KCd2F5 [Immm], (100) surface, 8.7 Å film | HISS | EA: 2.57 eV
KTe (dipotassium ditelluride) [P6_3/mmc], (11-20)-oriented surface, 5.6 Å slab | HSE06 | EA: 1.95 eV
(100)-oriented Sr2CdSb2 surface [Cmc2_1], 4.7 Å slab | HSE06 | EA: 3.19 eV
(100)-oriented lutetium cobaltite perovskite surface, 10.8 Å slab | TM | EA: 4.67 eV
(100)-oriented NaBaAgSnSe4 surface [I-4], 7.4 Å slab | r²SCAN+SOC | EA: 3.62 eV
(10-10)-oriented wurtzite cadmium oxide surface, 12.6 Å slab | r²SCAN | EA: 5.18 eV
(001)-oriented Ca2BN2Cl surface [Pnma], 13.4 Å slab | optB88-vdW | EA: 2.61 eV
(11-20)-oriented InGa4AsSb4 surface [R3m], 4.3 Å slab | r²SCAN | EA: 3.80 eV
(11-20)-oriented Ca2H3Br surface [P-3m1], 11.6 Å slab | LDA | EA: 1.74 eV
(010)-oriented SrSnS2 surface [P2_1/m], 8.3 Å slab | EV93 | EA: 2.58 eV
Ra2TeH2 [I4/mmm], (101) surface, 12.7 Å film | TPSS | EA: 0.77 eV
UO2F2 (uranyl fluoride) [R-3m], atomically thin sheet, 1L nanosheet | HSE06+D3(BJ) | EA: 5.26 eV
(110)-oriented Pb4GeTe5 surface [I4], 14.2 Å slab | PBEsol | EA: 3.51 eV
(100)-oriented CuIn2AsTe2 surface [I-4m2], 8.7 Å slab | GAM | EA: 4.00 eV
CaMgP2Se6 [R3], atomically thin sheet, number of layers: 2 | r²SCAN+rVV10 | EA: 4.03 eV
BiSbSeTe2 [R3m], atomically thin sheet, 1L nanosheet | rSCAN (remark: doubtful) | EA: 4.78 eV